{"formula": "SrS₂O₆", "case": "Cl atom occupying a S lattice site in a sheet, 7.14% Cl-doped", "xc": "DFT-r2SCAN", "total spin moment ms of the cell [μB]": 1, "highest spin moment of any atom [μB]": 0.136}
{"formula": "NaAg3ZrSe4", "sg": "P-43m", "case": "neutral Se-on-Ag antisite, 36-atom cell", "xc": "DFT-PBEsol", "total spin moment ms of the cell [μB]": 0.998, "highest spin moment of any atom [μB]": 0.208}
{"formula": "FrKCl₂", "sg": "R3̄m", "case": "Ba atom occupying a K lattice site, 1 of 7 replaced", "xc": "r²SCAN+rVV10", "remark": "doubtful: the moment doesn't fit the electron count, so bands are partly filled on this k-mesh", "total spin moment ms of the cell [μB]": 0.750, "highest spin moment of any atom [μB]": 0.110}
{"formula": "cubic CaSiO₃ perovskite", "case": "Ta atom occupying a Ca lattice site, 1 of 8 replaced", "xc": "N12", "remark": "doubtful: the moment doesn't fit the electron count, so bands are partly filled on this k-mesh", "total spin moment ms of the cell [μB]": 1.741, "highest spin moment of any atom [μB]": 1.244}
{"formula": "RbCdIrCl₆", "sg": "P312", "case": "neutral F interstitial, periodic cell with 27 atoms", "xc": "DD-RSH-CAM", "total spin moment ms of the cell [μB]": 1, "highest spin moment of any atom [μB]": 0.665}
{"formula": "Tl2SeI4", "sg": "I4/mmm", "case": "neutral Tl vacancy, 28-atom cell", "xc": "DFT-PBEsol", "remark": "doubtful", "total spin moment ms of the cell [μB]": 0.249, "highest spin moment of any atom [μB]": 0.021}
{"formula": "MgCr₃VS₈", "sg": "R3m", "case": "Ti atom occupying a Cr lattice site, 1 of 6 replaced", "xc": "DFT-PBEsol", "total spin moment ms of the cell [μB]": 15.99, "highest spin moment of any atom [μB]": 2.670}
{"formula": "Ba₃MnGe₂O₈", "sg": "P3̄m1", "case": "neutral O vacancy (2-fold site), periodic cell with 28 atoms", "xc": "LDA+U", "total spin moment ms of the cell [μB]": 10, "highest spin moment of any atom [μB]": 4.519}
{"formula": "Sc₂FePt", "sg": "Fm3̄m", "case": "Ni atom occupying a Fe lattice site, 1 of 8 replaced", "xc": "BLYP", "remark": "doubtful", "total spin moment ms of the cell [μB]": 2.298, "highest spin moment of any atom [μB]": 0.687}
{"formula": "MgCdZnSe₃", "sg": "Imm2", "case": "Fe atom occupying a Zn lattice site, 1 of 5 replaced", "xc": "N12", "total spin moment ms of the cell [μB]": 4.001, "highest spin moment of any atom [μB]": 3.181}
{"formula": "MoOCl4", "sg": "I4", "case": "V substituting for Mo, 1 in 4", "xc": "rVV10", "total spin moment ms of the cell [μB]": 1, "highest spin moment of any atom [μB]": 0.401}
{"formula": "Ni₂VPO₇", "sg": "Cm", "case": "neutral Ni vacancy, periodic cell with 33 atoms", "xc": "DFT (LDA)", "total spin moment ms of the cell [μB]": 8, "highest spin moment of any atom [μB]": 1.571}